tetragonal Zn₄GeSiO₈ in I4̄, #82 by SevenNet-l3i5 (machine-learned potential) → heat of formation -1.8 eV per atom
BaHfSi3O9 in P-6c2, +1.6% biaxial strain in the (0001) plane, other dimensions held by mBJ (remark: doubtful) → direction-averaged hole mass mh (harmonic mean) 3.687 mₑ